Calculated properties

formula	space group	theory	remark	energy of mixing from In4N2PAs and In4N2PSb in the Cm structure [meV/atom]
triclinic In<sub>8</sub>N<sub>4</sub>P<sub>2</sub>SbAs	#1	SOGGA	doubtful: it includes the strain energy of another functional's geometry	6.893